DFT results

Task: estimate the harmonic transition-state theory on optB88-vdW//rev-vdW-DF2 result for the reaction MoO2(acac)2* → MoO2(acac)* + acac* on Mo(110) precovered with 11.4 Si per nm² (1.75 nm² cell, acac: acetylacetonate) (remark: the same calculation in rev-vdW-DF2 missed its lab check on clean surfaces' barriers; the barrier may be too high, as the path starts above the reactants' lowest state; DFT didn't follow the whole path; may be too fast, as any rise to the separated fragments isn't counted).
Answer: log10 of the forward rate constant in s⁻¹ (200 °C) 1.2, log10 of the forward rate constant in s⁻¹ (300 °C) 3.1, log10 of the forward rate constant in s⁻¹ (400 °C) 4.5 and log10 of the reaction probability per collision from the gas (300 °C) 0.0

Q: What does harmonic transition-state theory on rev-vdW-DF2 give for the reaction Ru(PhEt)(chd)* → Ru(cyclo[CH2CHCHCHCHCH])(PhEt)* + H* on Ru(0001) precovered with 7.5 CO per nm² (1.59 nm² cell, PhEt: ethylbenzene, chd: 1,3-cyclohexadiene) (remark: this method missed its lab check on clean surfaces' barriers; may be too fast, as any rise to the separated fragments isn't counted)?
A: The log10 of the forward rate constant in s⁻¹ (200 °C) is 6.9, the log10 of the forward rate constant in s⁻¹ (300 °C) is 8.0 and the log10 of the forward rate constant in s⁻¹ (400 °C) is 8.7.

Task: estimate the harmonic transition-state theory on RPBE//rev-vdW-DF2 result for the step in which adsorbed CH₂CHCH and adsorbed O react to give adsorbed CHCHCH and adsorbed OH on Rh(100) (remark: a lower path, on which other bonds change too, may exist).
Answer: log10 of the forward rate constant in s⁻¹ (200 °C, per site at unit coverages) -0.3, log10 of the forward rate constant in s⁻¹ (300 °C, per site at unit coverages) 2.0, log10 of the forward rate constant in s⁻¹ (400 °C, per site at unit coverages) 3.6 and log10 of the backward rate constant in s⁻¹ (300 °C, per site at unit coverages) -0.8

Q: What does harmonic transition-state theory on optB88-vdW//rev-vdW-DF2 give for the reaction Ir(C2H4)2(Cp)* → Ir(cyclo[CCHCHCHCH])(C2H4)2* + H* on Ir(211) precovered with 1.6 (Cp) per nm² (1.82 nm² cell) (remark: the same calculation in rev-vdW-DF2 missed its lab check on clean surfaces' barriers; an adsorbate's ring lies on the surface, and has nearly left its metal; may be too fast, as any rise to the separated fragments isn't counted)?
A: The log10 of the forward rate constant in s⁻¹ (200 °C) is 8.0, the log10 of the forward rate constant in s⁻¹ (300 °C) is 8.9 and the log10 of the forward rate constant in s⁻¹ (400 °C) is 9.5.